First-principles data

[r²SCAN] orthorhombic W-Mo compound WMo (Pmm2, orthorhombic), (010)-oriented surface, 20.0 Å thick: work function Φ = 4.72 eV
[GGA-PBE] Sc2Sb2Se3Te3 (Pm): average volume per atom = 31.2 Å3/atom